We ran PET-OMat-S (machine-learned potential) on the (110) face of orthorhombic ScTaGa$_2$As$_2$ in F222, orthorhombic (thickness t = 4.4 Å) and found that its surface formation energy is 0.66 J/m^2.

When bismuth replacing sulfur in monoclinic KLuS$_2$ in C2/m, monoclinic (-1.5% (10$\bar{1}$0) epitaxial strain, dopant fraction 1/18) is calculated with SevenNet-l3i5 (machine-learned potential), the ΔE$_{sub}$ is 4.50 eV.

We ran GGA-PBEsol on substitutional zirconium in hexagonal close-packed Y (site fraction 1/36) and found that its ΔE$_{sub}$ is 0.40 eV.

We ran GGA-PBEsol on the (11$\bar{2}$0) face of trigonal Si$_2$CGe in P3m1, trigonal (thickness t = 8.5 Å) (remark: doubtful) and found that its DOS within ~0.2 eV of E$_F$ is 0.170 states/eV per atom.